crystal  space group  theory  ħω_p (intraband, unscreened) [eV]  minimum principal-axis bare plasma energy ħω_p,min [eV]  lowest plasmon frequency [eV]  absorptance averaged over the solar spectrum in the opaque limit [%]  visible light transmittance of a 10 nm film [%]  spectral width of the hyperbolic regime [eV]
Y2RhGa3  P63/mmc  DFT (r2SCAN)  2.31  2.12  14.72  47  23  0.00